First-principles data

[PBE+D3(BJ)] niobium molybdenum selenide (NbMoSe4) (space group Pmma), 2D form, 1-layer slab: mean nearest-neighbour distance = 2.554 Å, thickness between the outermost atoms = 3.384 Å, a-axis lattice constant = 3.364 Å, unit-cell parameter b = 5.830 Å
[LDA] ordered Zr0.5Ti0.5Si2 (space group Pmmn), (010) face, 5.4 Å thick film: mean nearest-neighbour distance = 2.481 Å, distance between the top and bottom atomic planes of the slab = 3.783 Å, shortest interatomic contact = 2.346 Å